DFT results

- amorphous Ga-Zn-O with Ga:Zn = 1:2, O atom (bonded to 4 Zn; 2.61 Å from the defect) at interstitial H (charge -1; as H on metal; nearest metals Zn at 1.6 Å, Zn at 2.0 Å, Zn at 2.7 Å, Zn at 2.9 Å and Zn at 3.0 Å): LAK on r²SCAN geometries (remark: such values missed their lab check; a learned potential made the glass; usually not the lowest form at this charge; includes a lasting rearrangement of the glass) ¹⁷O C_Q 1.39 MHz
- bare Mo(110), C atom (bonded to 3 H and C; one of 6 alike) of intact adsorbed 2,2,6,6-tetramethyl-3,5-heptanedione (enol), coverage 0.65 per nm²: RPBE ΔSCF on r²SCAN+rVV10 geometries (remark: not checked against measurements) core-level C 1s binding-energy shift (relative to C bonded to 3 H and C in gaseous Hthd, a mean over 6 such atoms, after adding the adsorbate-free surface's work function) -0.96 eV